Crystal; Symmetry; Functional; Volume [Å³ per atom]
AlIn5As6; R3, #146; HSE; 27.4
AlCu4Y5; P4/mmm, #123; GGA-PBEsol; 20.6